Calculated properties

With r²SCAN+rVV10, we obtain for Ga$_5$Sb$_3$S$_3$ (space group Pmm2) a bulk modulus of 41 GPa.
Calculations on zircon GdVO$_4$ with Boltzmann equation in r²SCAN (remark: without scattering by spins) yield a ratio of the best direction's lattice thermal conductivity to the worst's at 300 K by the Boltzmann equation in r2SCAN of 1.24, a lattice thermal conductivity in its worst direction at 300 K by the Boltzmann equation in r2SCAN of 7.51 W/(m K) and a mean lattice thermal conductivity in r2SCAN at 300 K of 8.11 W/(m K). In experiments on it, the thermal conductivity is 10.1 W/(m K) (zircon type, along a).
Calculations on zinc-blende InAs (space group F$\bar{4}$3m) with HSEsol yield a computed band gap of 0.42 eV. As measured, InAs (F-43m) has a band gap of 0.35 eV (bulk).
Calculations on B33 HfPt (space group Cmcm) with r2SCAN meta-GGA yield a net magnetic moment of 0.00 μB per atom.
Calculations on SrCaCu(PO$_4$)$_2$ (space group P$\bar{1}$) with Boltzmann equation in r²SCAN+U yield a share of the lattice thermal conductivity that is tunnelling between modes at 300 K by the Boltzmann equation in r2SCAN+U of 14.00 % and a mean width of the phonons, as a share of their frequency, at 300 K by the Boltzmann equation in r2SCAN+U of 2.10 %.
With phonons alone in PBEsol, at 300 K, we obtain for Hf$_3$Si$_2$ (space group P4/mbm) a mean free path of electrons at 300 K of 4.7 nm.
With r2SCAN meta-GGA, we obtain for Y$_2$Cu$_{17}$ (space group R$\bar{3}$m) a volume of 13.4 Å³ per atom.
With r²SCAN+rVV10, we obtain for the (01$\bar{1}$2) surface of Bi$_2$MgSnO$_6$ (space group R3) a surface energy of 0.95 J/m².